Calculated properties

Formula & Case & Method & Remark & Result \\
\hline
hydroxylated m-HfO2(001) surface with 7.6 nm⁻² of bridging OH & reaction O-H* + O-Zr(C5H5)(NMe2)2* → (O)2Zr(C5H5)(NMe2)* + HNMe2 (later ligand exchange; following O-H* + ZrCp(NMe2)3 → O-Zr(C5H5)(NMe2)2* + HNMe2; the grafted Zr is bonded to two O and one OH of the surface), lateral cell size 1.06 nm² & rev-vdW-DF2//r2SCAN+rVV10 & not checked against measurements & reaction energy (to the separated products) 0.16 eV; reaction energy (to the separated products, at the best site found) 0.06 eV; reaction energy (to the adsorbed products, before desorption) -1.11 eV; desorption energy of the gaseous product 1.28 eV \\
α-phase Al2O3(0001) surface after hydroxylation, with an areal density of bridging OH of 15.3 nm⁻² & reaction O-AlEt2* + O3 → O-AlEt(OOOEt)* (oxidant's insertion; following O-H* + AlEt3 → O-AlEt2* + C2H6; the grafted Al is bonded to one O and one OH of the surface), lateral cell area of 1.37 nm² & rev-vdW-DF2//r2SCAN+rVV10 & not checked against measurements & reaction energy (from the separated reactants to the product) -3.71 eV \\
decomposition of surface-bound SiBr2 to surface-bound SiBr and Br on Si-terminated ZrSi2(021) (c < a < b) & - & rev-vdW-DF2 & not checked against measurements & reaction energy (each species adsorbed separately) -0.97 eV \\
bare cubic TaN(100), distorted & reaction HfCl3* → HfCl2* + Cl* (further dissociation; following HfCl4 → HfCl3* + Cl*; the grafted Hf is bonded to one N of the surface), lateral cell area of 1.54 nm² & RPBE//r2SCAN+rVV10 & not checked against measurements; its electronic state is in doubt; the ideal slab's distortion is peculiar to this cell & reaction energy 0.54 eV; reaction energy (to the product, at the best site found) 0.22 eV \\
Si(CH3)3(OH)* dissociation into Si(CH3)2(OH)* and CH3* on W(110) & - & rev-vdW-DF2 & not checked against measurements & reaction energy (each species adsorbed separately) -1.02 eV \\
reaction Mo(Cp)* → Mo* + (Cp)* on Si-terminated Mo5Si3(110) & - & optB88-vdW//rev-vdW-DF2 & this method puts whole depositions too far uphill & reaction energy (each species adsorbed separately) 2.57 eV \\
CH3CH* → CH3* + CH* on the Sc/Si-terminated ScSi(010) surface (lattice parameters c < a < b) & - & rev-vdW-DF2 & not checked against measurements & reaction energy (each species adsorbed separately) -0.44 eV \\
Al(CH2CHCH2)I* dissociation to AlI* + CH2CHCH2* on Ni2Al3(10-11)-Al & - & optB88-vdW//rev-vdW-DF2 & this method puts whole depositions too far uphill & reaction energy (each species adsorbed separately) -0.31 eV \\
non-crystalline HfSiO4 & reaction Si-O + HCl → Si-Cl + H-O of one molecule with one Si-O bond, mean from a sample of 3 typical bonds & r2SCAN on r2SCAN+rVV10 geometries & the same calculation in r2SCAN+rVV10 missed its lab check on reaction energies; a learned potential made the glass; the search is unsure in glasses with a metal; many such bonds gave no path; at some sites the attacked bond doesn't fully break & reaction energy (from the free gas and the empty glass, negative if favourable) 1.49 eV \\
dissociation of adsorbed cyclo[C(CO)CHCHCHCH] into cyclo[C(CO)CCHCHCH]* and H* on Pt(111) & - & optB88-vdW//rev-vdW-DF2 & not checked against measurements & reaction energy (each species adsorbed separately) 0.66 eV \\
amorphous ZrO2 & reaction Zr-O + H2S → Zr-SH + H-O of one molecule with one Zr-O bond, at one 1.96 Å bond picked for a low product, with the attacked Zr bonded to 6 O, and the leaving O to 2 Zr at an angle of 146° to the bond & r2SCAN+rVV10 & this method missed its lab check on reaction energies; a learned potential made the glass; other bonds change too; the search is unsure in glasses with a metal & reaction energy (from the free gas and the empty glass, negative if favourable) 0.24 eV \\
the reaction AlH(CH3)2* → Al(CH3)2* + H* on Al/Ni-terminated NiAl(110) precovered with 22.4 Ni per nm² & 0.94 nm² cell & optB88-vdW//rev-vdW-DF2 & this method puts whole depositions too far uphill; the surface itself rearranges; the program warned about an electronic state; the layer rearranges into a higher form than its reference, and a lower one may exist; an adsorbed state may be short-lived; it may split as it lands & reaction energy (each species adsorbed separately) -0.02 eV \\
SiH3CH3* → SiH2CH3* + H* step on Si-terminated NbSi2(10-12) at a N(CH3)2 precoverage of 3.9 nm⁻² & lateral cell area: 1.53 nm² & RPBE//rev-vdW-DF2 & not checked against measurements; an adsorbed state may be short-lived; the surface itself rearranges & reaction energy (each species adsorbed separately) 0.06 eV \\
the reaction CH3CH2CHC* → CH3CHCHC* + H* on Al/Cu-terminated η2-CuAl(001) (axes b < c < a) & - & rev-vdW-DF2 & not checked against measurements & reaction energy (each species adsorbed separately) 0.19 eV \\
HCHO* → HCO* + H* on Mo(110) precovered with 12.5 CO/nm² & lateral cell area: 1.12 nm² & optB88-vdW//rev-vdW-DF2 & not checked against measurements & reaction energy (each species adsorbed separately) -0.09 eV \\
H elimination, SiH3N(C(CH3)(NCH3))(CH3)* → SiH2N(C(CH3)(NCH3))(CH3)* + H*, on Ni/Si-terminated NiSi(010) (b < a < c axis convention) & - & rev-vdW-DF2 & not checked against measurements & reaction energy (each species adsorbed separately) -0.87 eV \\